Calculated properties

At the r²SCAN+rVV10 level, ZnSn(BO₃)₂ (space group #148) shows a bulk modulus of 176 GPa.
According to r²SCAN+rVV10, a (001)-oriented Hg₃ZnTe₄ surface (space group #121) has an E_vac − E_VBM of 5.29 eV.